{"compound": "Al5MoO9", "space_group": "P-3", "method": "r2SCAN", "ρ [g/cm³]": 4.66, "ΔE vs. competing phases [meV/atom]": 19, "E_coh [eV atom⁻¹]": 6.33}
{"compound": "ordered inverse spinel dizinc stannate", "space_group": "No. 91", "method": "r2SCAN", "ρ [g/cm³]": 6.42, "ΔE vs. competing phases [meV/atom]": 8, "E_coh [eV atom⁻¹]": 4.24, "measured": "Zn2SnO4 (spinel, Fd-3m): density 6.393 g/cm³ (X-ray density)"}
{"compound": "TiTaC", "space_group": "Pnma", "method": "r2SCAN", "ρ [g/cm³]": 9.92, "ΔE vs. competing phases [meV/atom]": 10, "E_coh [eV atom⁻¹]": 7.48, "total density of states (TDOS) at E_F [per eV per atom]": 0.48}
{"compound": "ZrReSi", "space_group": "No. 189", "method": "r2SCAN", "ρ [g/cm³]": 10.56, "E_coh [eV atom⁻¹]": 6.80, "total density of states (TDOS) at E_F [per eV per atom]": 0.24}
{"compound": "TaVCr", "space_group": "No. 74", "method": "r2SCAN", "ρ [g/cm³]": 11.00, "ΔE vs. competing phases [meV/atom]": -9, "E_coh [eV atom⁻¹]": 5.47, "total density of states (TDOS) at E_F [per eV per atom]": 0.44}
{"compound": "Sr2La10Ga10HfSiO36", "space_group": "No. 143", "method": "r2SCAN", "ρ [g/cm³]": 7.15, "ΔE vs. competing phases [meV/atom]": 32, "E_coh [eV atom⁻¹]": 6.10}
{"compound": "Ti2Cr3Ge", "space_group": "No. 194", "method": "r2SCAN", "ρ [g/cm³]": 6.46, "ΔE vs. competing phases [meV/atom]": 204, "E_coh [eV atom⁻¹]": 4.08, "total density of states (TDOS) at E_F [per eV per atom]": 0.95}
{"compound": "Mn2Fe3B2", "space_group": "No. 141", "method": "r2SCAN", "ρ [g/cm³]": 7.24, "ΔE vs. competing phases [meV/atom]": 47, "E_coh [eV atom⁻¹]": 4.91, "total density of states (TDOS) at E_F [per eV per atom]": 0.50}
{"compound": "Zr2BeB3", "space_group": "No. 191", "method": "r2SCAN", "ρ [g/cm³]": 5.65, "ΔE vs. competing phases [meV/atom]": 2, "E_coh [eV atom⁻¹]": 6.49, "total density of states (TDOS) at E_F [per eV per atom]": 0.22}
{"compound": "tetragonal double perovskite Sr2GaSbO6", "method": "r2SCAN", "ρ [g/cm³]": 6.30, "ΔE vs. competing phases [meV/atom]": -13, "E_coh [eV atom⁻¹]": 5.07, "measured": "density 6.22 g/cm³ (tetragonal)"}
{"compound": "ScNbGaC", "space_group": "No. 187", "method": "r2SCAN", "ρ [g/cm³]": 5.90, "ΔE vs. competing phases [meV/atom]": 41, "E_coh [eV atom⁻¹]": 5.90, "total density of states (TDOS) at E_F [per eV per atom]": 0.32}
{"compound": "Ta2N3Cl", "space_group": "No. 12", "method": "r2SCAN", "ρ [g/cm³]": 7.64, "ΔE vs. competing phases [meV/atom]": 86, "E_coh [eV atom⁻¹]": 6.51}